Simulation summary

When rhenium at the nickel position (Re_Ni) in tetragonal zirconium nickel silicide (ZrNi₂Si₂) [#139] (1 out of 10) is calculated with DFT-HSE06, the mean density of states in a window of roughly ±0.4 eV centred on E_F is 0.368 states/eV per atom.
We ran DFT-HSE06 on monoclinic titanium iridium oxide (Ti₂IrO₅) [#12] and found that its mean density of states in a window of roughly ±0.4 eV centred on E_F is 0.115 states/eV per atom, its spin polarisation in the vicinity of the Fermi level is 99.99 % and its maximum site-projected spin moment is 0.484 Bohr magnetons.
When Cr8B3C [C2] is calculated with MVS, the mean density of states in a window of roughly ±0.4 eV centred on E_F is 0.783 states/eV per atom.
When Fe substituting for Nb in Nb2C [P-3m1] (1 in 18) is calculated with DFT-HSE06, the mean density of states in a window of roughly ±0.4 eV centred on E_F is 0.297 states/eV per atom.
We ran DFT-PBEsol on hafnium at the titanium position (Hf_Ti) in cubic TiW₇ intermetallic [#229] (1 out of 4) and found that its mean density of states in a window of roughly ±0.4 eV centred on E_F is 0.439 states/eV per atom.
We ran DFT-PBEsol on MgPd3P [P-1] and found that its mean density of states in a window of roughly ±0.4 eV centred on E_F is 0.413 states/eV per atom.
When a neutral vanadium-on-cobalt antisite defect (4-fold site) in rhombohedral cobalt nickel vanadium sulfide (Co₄NiVS₈) [#160] (28-atom supercell) is calculated with DFT-PBEsol, the mean density of states in a window of roughly ±0.4 eV centred on E_F is 0.458 states/eV per atom, the spin polarisation in the vicinity of the Fermi level is 10.15 %, the total magnetization of the cell is 3.139 Bohr magnetons and the maximum site-projected spin moment is 1.448 Bohr magnetons.
We ran DFT-PBEsol on a neutral oxygen monovacancy (v_O) (next to 1 V) in tetragonal vanadium niobium tungsten oxide (VNbW₂O₁₀) [#99] (28-atom supercell) (remark: doubtful: the moment doesn't fit the electron count, so bands are partly filled on this k-mesh) and found that its mean density of states in a window of roughly ±0.4 eV centred on E_F is 0.311 states/eV per atom, its spin polarisation in the vicinity of the Fermi level is -1.28 %, its total magnetization of the cell is 2.981 Bohr magnetons and its maximum site-projected spin moment is 1.310 Bohr magnetons.
When Mn2VB4 [P1] is calculated with DFT-PBEsol, the mean density of states in a window of roughly ±0.4 eV centred on E_F is 0.598 states/eV per atom, the spin polarisation in the vicinity of the Fermi level is 11.21 %, the maximum site-projected spin moment is 1.554 Bohr magnetons and the ΔH_mix relative to Mn₃B₄ (Immm) and V₃B₄ (Immm) is 7.106 meV/atom.
We ran DFT (LDA) on a neutral Ag-on-Cu antisite in AgCu4Zn8 [C2/m] (26-atom cell) and found that its mean density of states in a window of roughly ±0.4 eV centred on E_F is 0.205 states/eV per atom.
We ran HISS on CuPd7Ag10 [P-1] (close pair) and found that its mean density of states in a window of roughly ±0.4 eV centred on E_F is 0.202 states/eV per atom.
We ran r2SCAN+SOC on hafnium at the scandium position (Hf_Sc) (next to 7 Ga) in orthorhombic Sc₄PdGa₃ intermetallic [#25] (1 out of 16) and found that its mean density of states in a window of roughly ±0.4 eV centred on E_F is 0.698 states/eV per atom.
When trigonal C1 Si3 [#164] is calculated with DFT-HSE06, the mean density of states in a window of roughly ±0.4 eV centred on E_F is 0.117 states/eV per atom.
When tetragonal copper manganese oxide (Cu₆MnO₈) [#139] is calculated with DFT-PBEsol, the mean density of states in a window of roughly ±0.4 eV centred on E_F is 0.410 states/eV per atom, the spin polarisation in the vicinity of the Fermi level is 11.35 % and the maximum site-projected spin moment is 3.466 Bohr magnetons.
When tetragonal Mg₂PdZn₅ intermetallic [#139] is calculated with DFT-HSE06, the mean density of states in a window of roughly ±0.4 eV centred on E_F is 0.268 states/eV per atom.
We ran optB88-vdW on the neutral carbon interstitial (Cᵢ) in tetragonal Ca₂PtPd₃Al₄ intermetallic [#115] (30-atom supercell) and found that its mean density of states in a window of roughly ±0.4 eV centred on E_F is 0.445 states/eV per atom.
We ran DFT-r2SCAN on a neutral iridium monovacancy (V_Ir) in orthorhombic Ir₂AuZn₃ intermetallic [#65] (24-atom supercell) and found that its mean density of states in a window of roughly ±0.4 eV centred on E_F is 0.279 states/eV per atom.
We ran DFT-PBEsol on a neutral arsenic-on-antimony antisite defect (As_Sb) in rhombohedral As1 La1 Sb1 Y1 [#160] (28-atom supercell) and found that its mean density of states in a window of roughly ±0.4 eV centred on E_F is 0.185 states/eV per atom.
We ran r2SCAN+rVV10 on the neutral neon interstitial (Neᵢ) in orthorhombic yttrium zinc germanide (Y₂Zn₃Ge) [#69] (36-atom supercell) and found that its mean density of states in a window of roughly ±0.4 eV centred on E_F is 0.432 states/eV per atom.
When a neutral rhodium-on-yttrium antisite defect (Rh_Y) in hexagonal yttrium rhodium silicide (Y₂Rh₃Si) [#194] (36-atom supercell) is calculated with r2SCAN+SOC, the mean density of states in a window of roughly ±0.4 eV centred on E_F is 0.554 states/eV per atom.
We ran rVV10 on a neutral antimony monovacancy (V_Sb) in tetragonal N2 Sb1 U2 [#139] (25-atom supercell) and found that its mean density of states in a window of roughly ±0.4 eV centred on E_F is 1.428 states/eV per atom, its spin polarisation in the vicinity of the Fermi level is 84.65 %, its total magnetization of the cell is 17.8 Bohr magnetons and its maximum site-projected spin moment is 1.337 Bohr magnetons.
When nitrogen at the sulfur position (N_S) (site 6 of 7) in monoclinic S7 Se1 Ta3 W1 [#8] (1 out of 21) is calculated with DFT-HSE06, the mean density of states in a window of roughly ±0.4 eV centred on E_F is 0.345 states/eV per atom.
We ran DFT-HSE06 on monoclinic NbAu₅ intermetallic [#10] and found that its mean density of states in a window of roughly ±0.4 eV centred on E_F is 0.559 states/eV per atom.
We ran HISS on nickel at the iridium position (Ni_Ir) in tetragonal strontium calcium iridium silicide (SrCaIr₂Si₂) [#99] (1 out of 8) and found that its mean density of states in a window of roughly ±0.4 eV centred on E_F is 0.344 states/eV per atom.
We ran r2SCAN+SOC on tetragonal RhPd₂Cu₉ intermetallic [#123] and found that its mean density of states in a window of roughly ±0.4 eV centred on E_F is 0.549 states/eV per atom.
When Ag11AuSn4 [Pm] (close pair) is calculated with DFT-HSE06 (remark: doubtful), the mean density of states in a window of roughly ±0.4 eV centred on E_F is 0.249 states/eV per atom.
When hexagonal Ca₂Ag intermetallic [#189] is calculated with DFT-r2SCAN, the mean density of states in a window of roughly ±0.4 eV centred on E_F is 0.670 states/eV per atom.
We ran r2SCAN+SOC on aluminum at the zinc position (Al_Zn) in monoclinic La₂PdZn intermetallic [#11] (1 out of 8) and found that its mean density of states in a window of roughly ±0.4 eV centred on E_F is 0.913 states/eV per atom.
We ran MS1 on a neutral nitrogen monovacancy (V_N) (site 3 of 4) in monoclinic hafnium zirconium niobium nitride (Hf₃Zr₃Nb₂N₈) [#12] (48-atom supercell) and found that its mean density of states in a window of roughly ±0.4 eV centred on E_F is 0.328 states/eV per atom.
We ran HSE12 on orthorhombic Nb₄Mo₃Rh intermetallic [#47] and found that its mean density of states in a window of roughly ±0.4 eV centred on E_F is 0.422 states/eV per atom.
We ran DFT (LDA) on zirconium at the titanium position (Zr_Ti) in L21 TiCu₂Al (1 out of 8) and found that its mean density of states in a window of roughly ±0.4 eV centred on E_F is 0.439 states/eV per atom.
When orthorhombic Y₄Al₃Zn₃ intermetallic [#38] is calculated with EV93, the mean density of states in a window of roughly ±0.4 eV centred on E_F is 0.698 states/eV per atom.